[HSE06] Si, As-Zn pair (As_Si–Zn_Si), charge 0, spin 1/2, about Cs symmetry, nucleus: Si with 1 Zn at 2.34 Å and 3 Si at 2.34 Å, 3.96 Å from the atom with the most spin (remark: rough, as it's sensitive to the k-mesh; the isotropic part lacks core polarization): A_iso(²⁹Si) = 11.0 MHz, axial component b of the ²⁹Si hyperfine tensor (A∥ = a + 2b) = -1.06 MHz